Calculated properties

r2SCAN meta-GGA predicts that K₃Cu₃Sb₂ (potassium copper antimonide) in R3̄m has a net magnetization of 0.00 μB per atom. DFT (PBEsol) predicts that BaPtP (barium platinum phosphide) in P6̄m2 has a net magnetization of 0.00 μB per atom. DFT (PBEsol) predicts that BaTlGeH in P3m1 has a net magnetization of 0.00 μB per atom. r2SCAN+rVV10 predicts that Cs₂Te (cesium telluride) in Fm3̄m has a net magnetization of 0.00 μB per atom.